Calculated properties

Compound & Case & Theory & Remark & Result \\
\hline
thermal ALD of NiSi on Ni/Si-terminated NiSi(010) (axes b < a < c) from Ni(EtCp)2, then SiHCl3, then H2 & doses: 10 Pa for 2 s then 100 Pa for 10 s then 100 Pa for 10 s, with 5 s purges & a mean-field microkinetic model on RPBE//rev-vdW-DF2 (worse than guessing on published processes) & this model missed its lab check; may include a sideways shift of the top layer, which this method favours; growth from the precursor alone may be false; the model has no sink for the precursor's carbon, so any that stays limits growth; some by-products' volatility is assumed; saturation is unsure, as dense layers rebuild the surface; no growth of NiSi; that may be false, as this functional puts deposition too far uphill & net Ni growth per cycle (100 °C) 0.00 atoms/nm²; net Si growth per cycle (100 °C) 0.00 atoms/nm²; net Ni growth per cycle (200 °C) 0.00 atoms/nm²; net Si growth per cycle (200 °C) 0.00 atoms/nm²; net Ni growth per cycle (300 °C) 0.00 atoms/nm²; net Si growth per cycle (300 °C) 0.00 atoms/nm² \\
thermal ALD of Ni on Ni(111) from Ni(tmeda)Cl2, then HI, then H2 & doses: 10 Pa for 2 s then 100 Pa for 10 s then 100 Pa for 10 s, with 5 s purges, tmeda: tetramethylethylenediamine & a mean-field microkinetic model on rev-vdW-DF2 (worse than guessing on published processes) & this model missed its lab check; the model has no sink for the precursor's carbon, so any that stays limits growth; no growth of Ni; that may be false, as this functional puts deposition too far uphill & net Ni growth per cycle (100 °C) 0.00 atoms/nm² \\